Computed values

CrB-type NbB; GGA-PBEsol; electronic density of states near the Fermi level (within about 0.2 eV): 0.242 states/eV per atom
bcc Fe (Im-3m), (111) surface, 8.9 Å film; DFT-LDA; electronic density of states near the Fermi level (within about 0.2 eV): 1.384 states/eV per atom; spin polarization around the Fermi energy: 16.26 %; maximum spin magnetic moment on a single atom: 2.572 μB
CaAg, (001) film, about 14 Å thick; GGA-PBEsol; electronic density of states near the Fermi level (within about 0.2 eV): 0.623 states/eV per atom
bcc Nb(111) surface, d_slab = 8.6 Å; GGA-PBE; electronic density of states near the Fermi level (within about 0.2 eV): 1.284 states/eV per atom
trigonal MnNiSeTe (P3m1, #156); GGA-PBEsol; electronic density of states near the Fermi level (within about 0.2 eV): 0.468 states/eV per atom; mean Fermi velocity ⟨vF⟩: 3.860 10⁵ m/s; spin polarization around the Fermi energy: 37.15 %; maximum spin magnetic moment on a single atom: 3.890 μB
orthorhombic TiNiSi₂(100) surface (Pmn2₁, #31), d_slab = 5.7 Å; GGA-PBEsol; electronic density of states near the Fermi level (within about 0.2 eV): 0.721 states/eV per atom
ZrNiGe2 (Pmn21); RPBE; electronic density of states near the Fermi level (within about 0.2 eV): 0.393 states/eV per atom
rhombohedral LiMoC₂(11-20) surface (R-3m, #166), d_slab = 9.2 Å; GGA-PBEsol; electronic density of states near the Fermi level (within about 0.2 eV): 0.381 states/eV per atom
tetragonal FeCl₂ (P4₂/mnm, #136); DFT-LDA (remark: not the ground state); electronic density of states near the Fermi level (within about 0.2 eV): 1.036 states/eV per atom; spin polarization around the Fermi energy: -97.13 %; maximum spin magnetic moment on a single atom: 3.497 μB [expt.: FeCl2 (hexagonal, R-3m): ordered moment = 4.4 μB (for Fe, neutron diffraction)]
In6PSb5 (P-3m1), (10-10) surface, 3.7 Å film; GGA-PBE (remark: doubtful); electronic density of states near the Fermi level (within about 0.2 eV): 0.598 states/eV per atom
NiHI (P63/mmc); GGA-PBEsol; electronic density of states near the Fermi level (within about 0.2 eV): 0.482 states/eV per atom
orthorhombic Sb₂Te₃ (Immm, #71); GGA-PBEsol; electronic density of states near the Fermi level (within about 0.2 eV): 0.626 states/eV per atom
Hf, (10-10) film, about 11 Å thick, with Ta for the outermost Hf; GGA-PBEsol; electronic density of states near the Fermi level (within about 0.2 eV): 1.459 states/eV per atom
trigonal BiVC₂ (P3m1, #156); rev-vdW-DF2; electronic density of states near the Fermi level (within about 0.2 eV): 0.503 states/eV per atom
TlGaSeTe (P-3m1), sheet, 3 layers; PBE+D3(BJ); electronic density of states near the Fermi level (within about 0.2 eV): 0.129 states/eV per atom
rhombohedral NbSTe (R3m, #160), 2D form, 1L; DFT-LDA; electronic density of states near the Fermi level (within about 0.2 eV): 0.909 states/eV per atom
tetragonal WPt₃ (I4/mmm, #139); GGA-PBEsol; electronic density of states near the Fermi level (within about 0.2 eV): 0.714 states/eV per atom; mean Fermi velocity ⟨vF⟩: 4.133 10⁵ m/s
OsO2 (P42/mnm), (001) surface, 9.6 Å film; GGA-PBEsol; electronic density of states near the Fermi level (within about 0.2 eV): 0.390 states/eV per atom
anatase-type IrO₂(110) surface, d_slab = 4.1 Å; r2SCAN+D3(BJ); electronic density of states near the Fermi level (within about 0.2 eV): 0.772 states/eV per atom
HfTiTaN3 (P3m1); DFT-LDA; electronic density of states near the Fermi level (within about 0.2 eV): 0.371 states/eV per atom
rhombohedral CoSb₂Te₄ (R-3m, #166), 2D form, 1L; rev-vdW-DF2; electronic density of states near the Fermi level (within about 0.2 eV): 0.431 states/eV per atom; spin polarization around the Fermi energy: 63.43 %; maximum spin magnetic moment on a single atom: 0.828 μB
cubic TaNb(110) surface (Pm-3m, #221), d_slab = 9.3 Å; WC; electronic density of states near the Fermi level (within about 0.2 eV): 1.249 states/eV per atom
tetragonal Pt₂Si; GGA-PBE; electronic density of states near the Fermi level (within about 0.2 eV): 0.249 states/eV per atom; mean Fermi velocity ⟨vF⟩: 10.58 10⁵ m/s
orthorhombic FeCo₃(110) surface (Pmmm, #47), d_slab = 8.0 Å; LDA (VWN); electronic density of states near the Fermi level (within about 0.2 eV): 1.144 states/eV per atom; spin polarization around the Fermi energy: -52.16 %; maximum spin magnetic moment on a single atom: 2.676 μB
orthorhombic PtPdSi₂ (Pmc2₁, #26); GGA-PBEsol; electronic density of states near the Fermi level (within about 0.2 eV): 0.239 states/eV per atom
hexagonal NbSe₂ (P6₃/mmc, #194), 2D form, 2-layer stack; vdW-DF-cx; electronic density of states near the Fermi level (within about 0.2 eV): 0.894 states/eV per atom
FeB-type TiSi(100) surface (Pnma, #62), d_slab = 6.4 Å; DFT-LDA; electronic density of states near the Fermi level (within about 0.2 eV): 0.574 states/eV per atom
stumpflite (PtSb), (10-10) surface, d_slab = 3.7 Å; GGA-PBE; electronic density of states near the Fermi level (within about 0.2 eV): 0.897 states/eV per atom
orthorhombic HfMoSi(100) surface (Pnma, #62), d_slab = 3.5 Å; GGA-PBEsol; electronic density of states near the Fermi level (within about 0.2 eV): 0.899 states/eV per atom
orthorhombic TiCuAl₄(010) surface (Amm2, #38), d_slab = 5.9 Å; GGA-PBE; electronic density of states near the Fermi level (within about 0.2 eV): 0.614 states/eV per atom
monoclinic ZrVAs₂Cl₂ (Pm, #6), 2D form, 2-layer stack; DFT-LDA; electronic density of states near the Fermi level (within about 0.2 eV): 0.667 states/eV per atom; spin polarization around the Fermi energy: 39.87 %; maximum spin magnetic moment on a single atom: 0.708 μB
tetrataenite (FeNi), (110) surface, d_slab = 3.5 Å; PW91; electronic density of states near the Fermi level (within about 0.2 eV): 0.980 states/eV per atom; spin polarization around the Fermi energy: -63.14 %; maximum spin magnetic moment on a single atom: 2.857 μB